Computed values

r2SCAN+rVV10 predicts that Nb3Sn (110) (Pm-3n) on InSb (110) (F-43m) has a minimum atom–atom distance between film and substrate of 2.74 Å and an interface dipole of -0.43 eV. r2SCAN+rVV10 predicts that Li (111) (Im-3m) on Pb2ZrTiO6 (110) (I4mm) [perovskite (100)] has a minimum atom–atom distance between film and substrate of 1.80 Å and an interface dipole of 0.00 eV. r2SCAN+rVV10 gives PdSb2 (100) (Pa-3) on FeSe2 (010) (Pnnm) a minimum atom–atom distance between film and substrate of 2.53 Å and an interface dipole of -0.38 eV. r2SCAN+rVV10 gives P-62m Pd2Si(11-21) on R-3c Ga2O3(01-12) a minimum atom–atom distance between film and substrate of 1.68 Å and an interface dipole of 0.49 eV. r2SCAN+rVV10 predicts that Ta6S (001) (C2/c) on La2O2S (0001) (P-3m1) has a minimum atom–atom distance between film and substrate of 1.97 Å. r2SCAN+rVV10 predicts that Co (10-10) (P6_3/mmc) on AgScSe2 (10-12) (P-3m1) has a minimum atom–atom distance between film and substrate of 2.30 Å and an interface dipole of 0.23 eV. r2SCAN+rVV10 predicts that TaB2 (10-12) (P6/mmm) on SnTe (100) (Fm-3m) has a minimum atom–atom distance between film and substrate of 2.89 Å and an interface dipole of -0.21 eV. r2SCAN+rVV10 gives Sb (01-15) (R-3m) on V2O5 (001) (P2_1/m) a minimum atom–atom distance between film and substrate of 2.46 Å and an interface dipole of -3.12 eV. r2SCAN+rVV10 gives Fd-3m Si(111) on Pnma SrCaGe(100) a minimum atom–atom distance between film and substrate of 2.65 Å. r2SCAN+rVV10 gives IrO2 (110) (P4_2/mnm) on K2PtCl6 (100) (Fm-3m) a minimum atom–atom distance between film and substrate of 2.30 Å and an interface dipole of 1.80 eV. r2SCAN+rVV10 predicts that LuIr2 (100) (Fd-3m) on Sr2TiO4 (001) (I4/mmm) has a minimum atom–atom distance between film and substrate of 1.99 Å and an interface dipole of 2.54 eV. r2SCAN+rVV10 predicts that TaNi3 (010) (Pmmn) on Li2S (111) (Fm-3m) has a minimum atom–atom distance between film and substrate of 2.26 Å and an interface dipole of 2.82 eV. r2SCAN+rVV10 gives NdSe (100) (Fm-3m) on ScNiSb (100) (F-43m) a minimum atom–atom distance between film and substrate of 2.55 Å and an interface dipole of -1.17 eV. r2SCAN+rVV10 gives Co (10-10) (P6_3/mmc) on BiS2 (10-1) (C2/m) a minimum atom–atom distance between film and substrate of 2.20 Å and an interface dipole of -0.37 eV. r2SCAN+rVV10 gives Nb (110) (Im-3m) on 4H SiC (10-10) a minimum atom–atom distance between film and substrate of 2.10 Å and an interface dipole of -0.20 eV. r2SCAN+rVV10 predicts that Fd-3m LaRu2(110) on Cmc21 HfGeTe4(010) has a minimum atom–atom distance between film and substrate of 2.49 Å and an interface dipole of -0.53 eV. r2SCAN+rVV10 predicts that Nb3B4 (001) (Immm) on InTaO4 (010) (P2/c) has a minimum atom–atom distance between film and substrate of 2.17 Å and an interface dipole of 0.83 eV. r2SCAN+rVV10 gives Nb3Se4 (10-10) (P6_3/m) on CaTe (100) (Fm-3m) a minimum atom–atom distance between film and substrate of 2.86 Å and an interface dipole of 0.24 eV. r2SCAN+rVV10 gives Y3Ge5 (001) (Fdd2) on ThOSe (001) (P4/nmm) a minimum atom–atom distance between film and substrate of 2.96 Å and an interface dipole of -0.49 eV. r2SCAN+rVV10 predicts that AcH2 (110) (Fm-3m) on AlSb (110) (F-43m) has a minimum atom–atom distance between film and substrate of 2.99 Å and an interface dipole of -2.22 eV. r2SCAN+rVV10 predicts that WC (10-10) (P-6m2) on CdSe (100) (F-43m) has a minimum atom–atom distance between film and substrate of 1.94 Å and an interface dipole of 0.98 eV. r2SCAN+rVV10 predicts that Pm-3m HoRh(110) on F-43m GaSb(110) has a minimum atom–atom distance between film and substrate of 2.49 Å and an interface dipole of -0.68 eV. r2SCAN+rVV10 predicts that Mn2Au (001) (I4/mmm) on SiGe (110) (F-43m) has a minimum atom–atom distance between film and substrate of 2.42 Å and an interface dipole of -0.86 eV. r2SCAN+rVV10 predicts that PaN (110) (Fm-3m) on CrN (100) (Fm-3m) has a minimum atom–atom distance between film and substrate of 2.26 Å and an interface dipole of -0.89 eV.